Y2Pt3NiAl2 [No. 156] was studied in DFT-r2SCAN, where its unit-cell parameter a equals 4.272 angstrom, its c lattice constant equals 9.187 angstrom, its calculated density equals 10.01 g/cm³ and its average nearest-neighbour interatomic distance equals 2.650 angstrom. Within PET-OMat-S (machine-learned potential), MgZrRuRh [No. 216] is found to have a ΔHf of -0.6 eV/atom. Within r2SCAN+SOC, Ag3PtCu2Al2 [No. 69] is found to have an atomic volume of 15 A^3/atom. Within MACE-MPA-0 (machine-learned potential), NaSnH [No. 11] (remark: without LO-TO splitting) is found to have a highest Γ-point phonon frequency of 1285 cm-1.